Calculated properties

cubic La₂CoMnO₆ [Fm-3m]; AM05; maximum atom-resolved spin moment 2.886 μ_B
MnNiCl4 [Cmmm], +0.75% shear strain between [001] and [010]; DFT (PBE); maximum atom-resolved spin moment 4.178 μ_B; energy relative to the unstrained structure 0.085 meV/atom; tangential stress 0.172 GPa